Simulation summary

## NbW$_2$Mo$_3$S$_6$Se$_6$ [P$\bar{6}$2m]
MACE-MPA-0 (machine-learned potential) results
remark: doubtful: it includes the strain energy of another functional's geometry
mixing enthalpy with respect to P$\bar{6}$m2 WMoS$_2$Se$_2$ and P$\bar{6}$m2 NbMoS$_2$Se$_2$: -3.725 meV atom⁻¹